* La4Ta2O11 in P-1, #2: HSE06 calculated band gap 4.7 eV
* C18H8N4O2 in C2/m, #12: rVV10 calculated band gap 1.4 eV
* MgNa2SnTe4 in I-4, #82: DSH calculated band gap 2.5 eV
* ZnCoC4N4Se4 in I-4, #82: HISS calculated band gap 4.1 eV
* PdAuIn4 in P4/mmm, #123: HSE06 calculated band gap 0.0 eV
* GeSe2 in Fdd2, #43: r2SCAN calculated band gap 1.9 eV; vs experiment: GeSe2 (amorphous): optical gap 2.24 eV (298 K, approximate)
* Co6HfTaTiSi6 in Fmm2, #42, under an applied pressure of 15 GPa: r²SCAN+SOC calculated band gap 0.0 eV
* SrMoWS6 in C2/c, #15: HSE06 calculated band gap 1.2 eV